At the DFT-r2SCAN level, tetragonal Hf3 Ni1 Ru2 in P4/mmm shows a density of 13.34 g/cm³, a mean distance to the nearest neighbour of 2.772 Å, a lattice constant a of 3.211 Å, a lattice constant c of 9.614 Å and a mean distance from the Ni site to its 8 nearest neighbours of 2.753 Å. According to DFT-r2SCAN, Mg2Pt4Ag2B in I4/mmm has a density of states within about 0.2 eV of the Fermi level of 0.234 states/eV per atom. According to DFT-r2SCAN, orthorhombic As1 Ca1 P3 Pd2 in Imm2 (+1.2% (001) biaxial strain) has a volume of 20.2 Å³/atom. According to DFT (LDA), trigonal As3 B3 Bi1 Ga1 in P3m1 has a volume of 16.9 Å³/atom. According to DFT-PBEsol, tetragonal B2 N1 P1 in P-4m2 (remark: doubtful: the gap is so narrow that the bands may be inverted) has a hole mass (harmonic mean over directions) of 0.245 m_e. According to HISS, monoclinic Cu2 Ge1 S1 Se1 Te2 Zn1 in Cm (remark: doubtful) has a calculated smallest direct gap of 0.911 eV. At the rVV10 level, CaTlSeCl in R3m shows a lowest optical phonon at the zone centre (negative if imaginary) of 58.86 cm⁻¹. According to DFT-PBEsol, tetragonal Cs1 Li1 Mg1 S2 in I-4m2 has a hole mass (harmonic mean over directions) of 1.553 m_e, a shear modulus (Hill average) of 17.98 GPa, a Young's modulus (Hill average) of 44.45 GPa, an elastic constant C11 of 65.38 GPa and an elastic constant C12 of 10.96 GPa. At the MACE-MPA-0 (machine-learned potential) level, monoclinic As2 Ga1 In1 in Cm (using the InGaSb2 cell parameters) (remark: without LO-TO splitting) shows a top optical phonon of 173 cm-1. According to MACE-MPA-0 (machine-learned potential), tetragonal Cu1 In1 O3 Se1 Sr2 in P4/nmm (remark: without LO-TO splitting) has a top optical phonon of 581 cm-1. According to rev-vdW-DF2, CaOCl in C2/m has a lowest optical phonon at the zone centre (negative if imaginary) of 96.04 cm⁻¹. At the DFT-PBEsol level, trigonal Ba2 S3 Sr1 in P-3m1 shows a lowest optical phonon at the zone centre (negative if imaginary) of 67.44 cm⁻¹, a mean electronic relative permittivity of 5.011, a long-wavelength refractive index (mean over directions) of 2.239 and a birefringence (extraordinary less ordinary index) of 0.006.